2H-WSe2 [P63/mmc], Fe on W's site; r2SCAN+rVV10 with HSE06 band edges; ZPL for capture of a valence-band hole (initial charge state -1): 0.81 eV; reorganization energy for hole capture by the q = -1 defect: 0.02 eV; PL peak position for radiative hole capture by the -1 charge state: 0.79 eV; PL FWHM (300 K, hole capture, initial charge -1): 0.07 eV